DFT results

Crystal & Space group & Case & Functional & Result \\
\hline
Zn2AlIn3Si2N8 & C2 & - & r2SCAN meta-GGA & CBM effective mass 0.22 m_0 \\
Co$_{6}$NiCu$_{5}$ & Pm, #6 & - & r2SCAN meta-GGA & DOS within ~0.4 eV of E$_{F}$ 0.706 states/eV per atom; spin polarization ratio near the Fermi energy -59.83 %; largest single-site spin moment (m$_{max}$) 1.995 Bohr magnetons \\
Cr$_{4}$TiSe$_{8}$ & P-3m1, #164 & As$_{\mathrm{Se}}$ defect (4-fold site), site fraction 1/16 & rMS-RPBEl & DOS within ~0.4 eV of E$_{F}$ 0.322 states/eV per atom; spin polarization ratio near the Fermi energy 50.43 %; cell spin magnetic moment 22.55 Bohr magnetons; largest single-site spin moment (m$_{max}$) 3.034 Bohr magnetons \\
Rb2LiAlH6 & P-3m1 & neutral O interstitial, 60-atom cell & mTASK & calculated max. energy gap near E$_{F}$ 7.631 eV; calculated E$_{gap}$ (HOMO-LUMO) 7.631 eV \\